Simulation summary

r2SCAN+rVV10 gives a rearranged form of fluorinated α-Al2O3(1-102), with terminal F and bridging F, after replacing 0.8 O per nm² by 2 F each (1.22 nm² cell) (remark: a rebuilt layer, which a real surface needn't reach; from a provisional projection) a mean F-Al ICOHP for added F bonded to 2 Al of -5.25 eV and a ⟨ICOBI⟩(F–Al), added F, CN_Al = 2 of 0.37.